(110) orthorhombic Nb₂Ni₂GeSi surface (space group Pmc2₁, #26), 9.8 Å thick by DFT-LDA -> E_vac − E_F 3.97 eV
(110) monoclinic Fe₄ZnGa surface (space group C2/m, #12), 3.5 Å thick by HSE06 hybrid DFT -> E_vac − E_F 3.46 eV
(112̄0) trigonal HfTaCN surface (space group P3m1, #156), 4.6 Å thick by EV93 -> E_vac − E_F 3.47 eV
(101) tetragonal Hf₄IrAs surface (space group P4/mcc, #124), 8.4 Å thick by HSE06 hybrid DFT (remark: doubtful: the differences between the cells may be largely numerical noise or rounding) -> E_vac − E_F 3.76 eV
La5PAs4 (space group Immm), (010) surface, 9.1 Å film by vdW-DF3-opt1 -> E_vac − E_F 3.83 eV
(100) tetragonal HfAgZn surface (space group P4/nmm, #129), 7.8 Å thick by DFT (PBEsol) -> E_vac − E_F 3.93 eV
Fe₂Ge, slab model of the (110) surface, around 11 angstroms thick, outermost iron swapped out for cobalt by HISS -> E_vac − E_F 4.51 eV
La2Rh2In3 (space group C2/m), (100) surface, 9.4 Å film by r2SCAN meta-GGA -> E_vac − E_F 3.24 eV
monoclinic WSnS₂Te₂ (space group Cm, #8), two-dimensional crystal, 1-layer by optB88-vdW (remark: doubtful) -> E_vac − E_F 5.49 eV
(010) monoclinic La₆NSe₃S₂ surface (space group C2/m, #12), 12.3 Å thick by r2SCAN+D4+SOC -> E_vac − E_F 2.53 eV
(100) monoclinic Ag₂Te₂Se surface (space group C2/m, #12), 6.9 Å thick by HSE06 hybrid DFT -> E_vac − E_F 4.70 eV
(100) tetragonal SrZn₂InGa surface (space group I4mm, #107), 8.8 Å thick by DFT-LDA -> E_vac − E_F 3.20 eV
(100) tetragonal CaNi₂Cu₄ surface (space group I4/mmm, #139), 9.3 Å thick by HSE06 hybrid DFT -> E_vac − E_F 3.98 eV
(100) tetragonal Nb₂MoGa₂ surface (space group P4/mbm, #127), 6.7 Å thick by HSE06 hybrid DFT -> E_vac − E_F 4.26 eV
TaGe (space group P213), (001) surface, 7.6 Å film by HSE12 -> E_vac − E_F 4.20 eV
CaZn (space group Pm-3m), (110) surface, 10.2 Å film by r2SCAN meta-GGA -> E_vac − E_F 3.10 eV
(110) tetragonal Y₅Bi₄S surface (space group I4/m, #87), 13.6 Å thick by DFT (PBEsol) -> E_vac − E_F 3.95 eV
(100) tetragonal BaAg₂InSe₄ surface (space group I4̄2m, #121), 7.2 Å thick by HSE06 hybrid DFT -> E_vac − E_F 6.13 eV
rhombohedral BiSb₂Te₄ (space group R3̄m, #166), two-dimensional crystal, 2-layer by r2SCAN meta-GGA -> E_vac − E_F 4.35 eV
(101̄0) trigonal NbTi₂C₃ surface (space group P3̄m1, #164), 8.0 Å thick by HSE06 hybrid DFT -> E_vac − E_F 4.03 eV
(010) orthorhombic W₄Mo₄Cr surface (space group Fmmm, #69), 18.7 Å thick by SG4 -> E_vac − E_F 4.27 eV
Nb5Bi (space group Cmmm), (100) surface, 9.2 Å film by HSE06 hybrid DFT -> E_vac − E_F 4.38 eV
Mg2In7 (space group P-31m), (10-11) surface, 8.4 Å film by DFT (PBEsol) -> E_vac − E_F 3.96 eV
(101̄0) hexagonal La₃AuGa₃Ge₂ surface (space group P6̄2m, #189), 6.3 Å thick by r2SCAN+D3(BJ)-ATM+SOC -> E_vac − E_F 2.54 eV
Ta2Ir2AlSb (space group I-42d), (110) surface, 6.4 Å film by HSE06 hybrid DFT -> E_vac − E_F 4.39 eV
(101) tetragonal AgCu₅Zn₄ surface (space group P4/mmm, #123), 8.6 Å thick by HSE06 hybrid DFT -> E_vac − E_F 4.03 eV
(100) tetragonal LaTaGe surface (space group P4/nmm, #129), 10.1 Å thick by r2SCAN+SOC -> E_vac − E_F 3.19 eV
(101̄0) rhombohedral BaPd₂Au surface (space group R3̄m, #166), 4.0 Å thick by r2SCAN+SOC -> E_vac − E_F 3.22 eV
MgTaGe, slab model of the (001) surface, ~14 Å thick, indexed on the ordered crystal's axes, outermost Mg replaced by In by HISS -> E_vac − E_F 4.53 eV
(100) tetragonal Ti₅PtZn₂ surface (space group I4/mmm, #139), 3.8 Å thick by HSE06 hybrid DFT -> E_vac − E_F 3.86 eV
(010) monoclinic Ca₂C₂At surface (space group C2/c, #15), 4.2 Å thick by r2SCAN meta-GGA -> E_vac − E_F 2.38 eV
(110) cubic La₂CrGa₆ surface (space group Fm3̄m, #225), 6.3 Å thick by r2SCAN meta-GGA (remark: not the ground state) -> E_vac − E_F 3.95 eV